- MgO3Si post-perovskite: LC-ωPBE theoretical E_g (direct) 13.17 eV, median energy of optical transitions 22.05 eV; vs observed: MgO3Si (enstatite, Pbca): band gap = 8.8 eV (300 K, normal-incidence specular reflectance)
- GaLu3O (#221): PBEsol ν (Hill average) 0.281, polycrystalline longitudinal sound velocity 3.944 km/s, aggregate shear-wave velocity V_S 2.178 km/s, elastic Debye temperature θ_D 273.3 K
- CSe2 (#136): PBEsol theoretical VBM–CBM gap 2.17 eV
- Mg2Pb5S5Se2 (#8): PBEsol heat of formation -0.76 eV/atom
- Ca2PdPtAu2Al4 (Amm2): r2SCAN unit cell dimension a 5.858 Å, cell parameter along the b axis 5.869 Å, lattice parameter c 11.38 Å, ρ 7.498 g/cc, avg. NN distance r_NN 2.649 Å
- BiMgSc (#129): r2SCAN mean atomic volume 25.5 Å³ per atom
- Cr2MgO8Sr (#119): SCAN+rVV10 harmonic mean of the directional hole effective masses 4.610 mₑ
- C2H4N2S2 (#14), pressurized to 4 GPa: vdW-DF-cx mean atomic volume 9.9 Å³ per atom